We ran r2SCAN meta-GGA on Pd<sub>2</sub>CuAl (space group P4/mmm, #123) and found that its crystallographic density D<sub>x</sub> is 9.28 g/cc, its E<sub>compound</sub> − E<sub>competing</sub> phases is 18 meV per atom, its cohesive energy per atom is 4.54 eV atom⁻¹ and its D(E<sub>F</sub>) is 0.18 per eV per atom. When AlAsO<sub>4</sub> (space group I-4, #82) is calculated with r2SCAN meta-GGA, the crystallographic density D<sub>x</sub> is 2.82 g/cc and the E<sub>compound</sub> − E<sub>competing</sub> phases is 13 meV per atom. Experimentally, AlAsO4 (trigonal, P3121) has a density of 3.25 g/cm³ (298 K). We ran r2SCAN meta-GGA on NiCoMnSe<sub>3</sub> (space group Cc, #9) and found that its crystallographic density D<sub>x</sub> is 5.19 g/cc and its cohesive energy per atom is 3.84 eV atom⁻¹. When RbZn<sub>2</sub>(BO<sub>3</sub>)Br<sub>2</sub> (space group R32, #155) is calculated with r2SCAN meta-GGA, the crystallographic density D<sub>x</sub> is 3.41 g/cc, the E<sub>compound</sub> − E<sub>competing</sub> phases is -2 meV per atom and the cohesive energy per atom is 4.27 eV atom⁻¹. We ran r2SCAN+rVV10 on BaIn<sub>2</sub>As<sub>2</sub> (space group P6<sub>3</sub>/mmc, #194) and found that its crystallographic density D<sub>x</sub> is 5.75 g/cc, its E<sub>compound</sub> − E<sub>competing</sub> phases is 7 meV per atom and its cohesive energy per atom is 3.53 eV atom⁻¹. We ran r2SCAN+rVV10 on SrLaAsTe (space group P4/nmm, #129) and found that its crystallographic density D<sub>x</sub> is 5.41 g/cc and its cohesive energy per atom is 4.80 eV atom⁻¹. When Cs<sub>2</sub>ZnCl<sub>2</sub>F<sub>2</sub> (space group Pnma, #62) is calculated with r2SCAN+rVV10, the crystallographic density D<sub>x</sub> is 3.86 g/cc and the cohesive energy per atom is 3.51 eV atom⁻¹. We ran r2SCAN+rVV10 on CeHg2F8 (space group I-42m) and found that its crystallographic density D<sub>x</sub> is 6.90 g/cc, its E<sub>compound</sub> − E<sub>competing</sub> phases is 29 meV per atom and its cohesive energy per atom is 3.87 eV atom⁻¹. When Y<sub>2</sub>O<sub>2</sub>Te (space group I4/mmm, #139) is calculated with r2SCAN meta-GGA, the crystallographic density D<sub>x</sub> is 5.84 g/cc, the E<sub>compound</sub> − E<sub>competing</sub> phases is -108 meV per atom and the cohesive energy per atom is 6.49 eV atom⁻¹. We ran r2SCAN meta-GGA on RbSnCl<sub>3</sub> (space group Pnma, #62) (no spin) and found that its crystallographic density D<sub>x</sub> is 3.00 g/cc and its cohesive energy per atom is 3.19 eV atom⁻¹. When Tl2SiP2 (space group Ibam) is calculated with r2SCAN meta-GGA, the crystallographic density D<sub>x</sub> is 6.46 g/cc, the E<sub>compound</sub> − E<sub>competing</sub> phases is 79 meV per atom, the cohesive energy per atom is 3.16 eV atom⁻¹ and the D(E<sub>F</sub>) is 0.17 per eV per atom. We ran r2SCAN+U on CaSnF6 (space group Fm-3m) and found that its crystallographic density D<sub>x</sub> is 3.03 g/cc and its E<sub>compound</sub> − E<sub>competing</sub> phases is -88 meV per atom.